Calculated properties

[rev-vdW-DF2] reaction Ir(acac)(CO)2(g) + 4 Al(CH3)3(g) → IrAl3(s) + AlH2(acac)(g) + 4 C2H2(g) + 2 CO(g) + 5 H2(g) + 4 CH4(g), acac: acetylacetonate (remark: this method missed its lab check, putting depositions too far uphill): reaction energy without zero-point or thermal corrections = 7.38 eV, free energy of reaction, ΔG_r, at 200 °C and a partial pressure of 1 bar for each gas = 0.28 eV, free energy of reaction, ΔG_r, at 300 °C and a partial pressure of 1 bar for each gas = -0.92 eV, free energy of reaction, ΔG_r, at 400 °C and a partial pressure of 1 bar for each gas = -2.13 eV
[rev-vdW-DF2] the reaction TaF5(g) + 5/3 NH3(g) → TaN(s) + 1/3 N2(g) + 5 HF(g) (remark: this method missed its lab check, putting depositions too far uphill): reaction energy without zero-point or thermal corrections = 4.09 eV, free energy of reaction, ΔG_r, at 200 °C and a partial pressure of 1 bar for each gas = 2.39 eV, free energy of reaction, ΔG_r, at 300 °C and a partial pressure of 1 bar for each gas = 2.08 eV, free energy of reaction, ΔG_r, at 400 °C and a partial pressure of 1 bar for each gas = 1.76 eV
[rev-vdW-DF2] the reaction IrF6(g) + 7 AlI3(g) → IrAl(s) + 6 AlFI2(g) + 9/2 I2(g) (remark: this method missed its lab check, putting depositions too far uphill): reaction energy without zero-point or thermal corrections = -6.98 eV, free energy of reaction, ΔG_r, at 200 °C and a partial pressure of 1 bar for each gas = -8.78 eV, free energy of reaction, ΔG_r, at 300 °C and a partial pressure of 1 bar for each gas = -9.14 eV, free energy of reaction, ΔG_r, at 400 °C and a partial pressure of 1 bar for each gas = -9.49 eV
[r²SCAN+rVV10//rev-vdW-DF2] reaction Ni(dmap)2(g) + 6 SiH2Cl2(g) → NiSi2(s) + 2 CH3N(CH3)CH2C(CH3)O(g) + 4 SiHCl3(g) + 5 H2(g), dmap: 1-dimethylamino-2-propoxide (remark: this method missed its lab check, putting depositions too far uphill): reaction energy without zero-point or thermal corrections = -0.20 eV, free energy of reaction, ΔG_r, at 200 °C and a partial pressure of 1 bar for each gas = -3.27 eV, free energy of reaction, ΔG_r, at 300 °C and a partial pressure of 1 bar for each gas = -3.81 eV, free energy of reaction, ΔG_r, at 400 °C and a partial pressure of 1 bar for each gas = -4.35 eV
[rev-vdW-DF2] the reaction 5 Al(C2H5)3(g) + 2 Ni(CH2CHCH2)2(g) → Ni2Al3(s) + 2 Al(CH2CHCH2)(C2H5)2(g) + 11 C2H4(g) + 3 C2H2(g) + 15/2 H2(g) (remark: this method missed its lab check, putting depositions too far uphill): reaction energy without zero-point or thermal corrections = 11.94 eV, free energy of reaction, ΔG_r, at 200 °C and a partial pressure of 1 bar for each gas = -0.37 eV, free energy of reaction, ΔG_r, at 300 °C and a partial pressure of 1 bar for each gas = -2.51 eV, free energy of reaction, ΔG_r, at 400 °C and a partial pressure of 1 bar for each gas = -4.64 eV
[optB88-vdW//rev-vdW-DF2] reaction Mo((CH3)3CN)2(N(CH3)2)2(g) + 12 H2O(g) → Mo(s) + 12 CO(g) + 27 H2(g) + 2 N2(g) (remark: this method missed its lab check, putting depositions too far uphill): reaction energy without zero-point or thermal corrections = 24.55 eV, free energy of reaction, ΔG_r, at 200 °C and a partial pressure of 1 bar for each gas = 1.33 eV, free energy of reaction, ΔG_r, at 300 °C and a partial pressure of 1 bar for each gas = -2.28 eV, free energy of reaction, ΔG_r, at 400 °C and a partial pressure of 1 bar for each gas = -5.95 eV
[r²SCAN+rVV10//rev-vdW-DF2] net reaction W(CO)6 → W + 6 CO (solid W, gas-phase W(CO)6 and CO) (remark: this method missed its lab check, putting depositions too far uphill): reaction energy without zero-point or thermal corrections = 5.09 eV, free energy of reaction, ΔG_r, at 200 °C and a partial pressure of 1 bar for each gas = 1.32 eV, free energy of reaction, ΔG_r, at 300 °C and a partial pressure of 1 bar for each gas = 0.61 eV, free energy of reaction, ΔG_r, at 400 °C and a partial pressure of 1 bar for each gas = -0.10 eV
[RPBE//rev-vdW-DF2] reaction Ru(C6H6)(chd)(g) + 24 H2O(g) → Ru(s) + 12 CO2(g) + 31 H2(g), chd: 1,3-cyclohexadiene (remark: this method missed its lab check, putting depositions too far uphill): reaction energy without zero-point or thermal corrections = 8.90 eV, free energy of reaction, ΔG_r, at 200 °C and a partial pressure of 1 bar for each gas = -5.70 eV, free energy of reaction, ΔG_r, at 300 °C and a partial pressure of 1 bar for each gas = -7.61 eV, free energy of reaction, ΔG_r, at 400 °C and a partial pressure of 1 bar for each gas = -9.60 eV